According to r²SCAN+rVV10, YAg₂BiSe₄ in P3m1 has a theoretical density of 6.47 g/cm3, an energy relative to competing phases of 35 meV/atom and a cohesive energy per atom of 3.85 eV atom⁻¹. At the r²SCAN+U level, NiVF₈ in P2/c shows a maximum magnetic moment on an individual atom of 0.95 μB, a net magnetization of 0.00 T and an energy advantage of parallel spin alignment over the best alternative arrangement of -7 meV per magnetic atom. According to r²SCAN with spin-orbit coupling, tetragonal TlInSe₂ has a valence-band-edge spin splitting calculated with r²SCAN of 0.000 meV, a valence-band-edge Rashba constant calculated with r²SCAN of 0.00 eV Å, a r2SCAN spin splitting at the conduction band minimum of 0.000 meV, a r²SCAN conduction-band-edge Rashba constant of 0.00 eV Å and a valley splitting energy at the top of the valence band with the r2SCAN meta-GGA of 0.000 meV. According to DFT-r2SCAN, Sc4Ni2InSi4 in C2/m has a net magnetic moment μ of 0.00 Bohr magnetons per atom. At the DFT-r2SCAN level, Lu₃PS₃ in Pm-3m shows a net magnetic moment μ of 0.00 Bohr magnetons per atom. According to DFT-r2SCAN, Lu2TaO4(AsO4) in P2/c has a formation enthalpy of -3.03 eV atom⁻¹. According to a fit to the RPA's screening (on r²SCAN's bands), CsZn4P3 in P4/mmm has an inverse range of the dielectric screening of 1.25 Å⁻¹. According to DFT-r2SCAN, Sr₂HfGeO₆ in I4/m has a formation enthalpy of -3.08 eV atom⁻¹.